chalcopyrite-type ZnSnP2 | an optimally tuned hybrid with spin-orbit coupling | calculated band gap 1.67 eV; vs experiment: band gap 1.66 eV (chalcopyrite, at Γ)